Task: estimate the r²SCAN result for O-site S (S_O) in monoclinic hafnia (#14) (O sublattice position coordinated by 3 Hf atoms, mean separation 2.08 Å, total spin magnetization 0 μB (charge state 0), 1 μB (charge state -1)) (remark: one charge would lose its carrier to a band; from an extrapolated curve; such values missed their lab check).
Answer: structural relaxation energy of the q = -1 state from the atomic positions of the q = 0 state 0.41 eV and Huang–Rhys factor on the q = -1 potential energy surface, starting from the q = 0 structure 11